{"compound": "MoSi2", "space_group": "P6222", "system": "C40 structure, uniaxial tension along [2-1-10], all other stress components relaxed", "method": "r2SCAN", "remark": "treated as a metal, though r2SCAN gives it a small gap", "Young's modulus E in the linear elastic regime [GPa]": 402}